CsRb2Au3SbAs (No. 8) was studied in PET-MAD-S 1.6 (machine-learned potential), where its ΔE_mix vs. R-3m CsRb2Au3Sb2 and R-3m CsRb2Au3As2 equals -0.890 meV/atom.